Calculated properties

With DFT (r2SCAN), we obtain for MoPt2 (Cmcm) a volume-normalized absorption cross section of a small nanosphere in water (400–700 nm) of 6.7 μm²/μm³ and a volume-normalized absorption cross section of a small nanosphere in water (700–1350 nm) of 2.7 μm²/μm³.

With DFT (r2SCAN), we obtain for BaNi<sub>3</sub>Al<sub>2</sub> (P6/mmm, No. 191) an average partial charge on barium by Bader partitioning of 1.09 e, an average partial charge on nickel by Bader partitioning of -1.26 e and an average partial charge on aluminum by Bader partitioning of 1.35 e.

With DFT (r2SCAN), we obtain for Ca<sub>3</sub>Pt<sub>2</sub>Zn<sub>2</sub>P<sub>4</sub> (P-3m1, No. 164) an ε′(633 nm) of 0.23 and an ε″(633 nm) of 6.5.

Calculations on BaNi<sub>2</sub>Ga<sub>3</sub> (Cmcm, No. 63) with DFT (r2SCAN) yield an unscreened plasma energy of the conduction electrons of 3.06 eV, a minimum Drude plasma frequency over polarization directions of 2.92 eV, a lowest-energy plasmon of 12.60 eV, an absorptance averaged over the solar spectrum in the opaque limit of 45 %, a visible transmittance T<sub>vis</sub> at a film thickness of 10 nm of 29 % and a spectral width of the hyperbolic regime of 0.00 eV.

With r2SCAN+rVV10, we obtain for Tl<sub>3</sub>Sc<sub>2</sub>CrTe<sub>6</sub> (C2/m, No. 12) an occupation n_6s per Tl atom of 1.9, an occupied Tl 6s band center relative to the Fermi level of -5.59 eV, an occupation n_6p per Tl atom of 1.1, an occupation n_3d per Sc atom of 1.7, an occupied Sc 3d band center relative to the Fermi level of -2.70 eV and an occupation n_3d per Cr atom of 4.8.

Calculations on YHg (Pm-3m, No. 221) with DFT (r2SCAN) yield a shear elastic modulus of 30.9 GPa, an elastic modulus of 81.3 GPa, a Poisson's ratio of 0.32, a mass per unit volume of 9.45 g/cc, a bulk modulus of elasticity of 73.4 GPa and a universal anisotropy index A^U of 0.57.

With hybrid DFT (HSE06), we obtain for CuMg<sub>2</sub>F<sub>6</sub> (Cmce, No. 64) a calculated smallest valence-to-conduction band separation at the same k-point of 5.48 eV.

With DFT (r2SCAN), we obtain for Sc<sub>3</sub>Co (Pnma, No. 62) a minimum Sc–Co interatomic distance of 2.42 Å.